Q: What does optB86b-vdW give for a van der Waals heterobilayer of MgCl<sub>2</sub> on HfS<sub>2</sub>, antiparallel, with an interlayer shift halfway between AbC AcB and AbC BaC stacking (stacking written from the bottom layer up, anion sites capitalized, lattice mismatch fully accommodated by strain) (remark: not checked against measurements)?
A: The energy difference relative to the AbC AcB stacking configuration is 14.10 meV per unit cell, the interlayer spacing d (between the facing atomic planes) is 3.177 Å and the potential step (top vacuum minus bottom vacuum) is 89.2 mV.